formula, space group, method, ΔE_hull [meV atom⁻¹], atomization energy per atom [eV per atom], D_calc [g/cc]
C17H12BrFN2O2, "P-1, no. 2", r2SCAN+rVV10, 270, 5.23, 1.71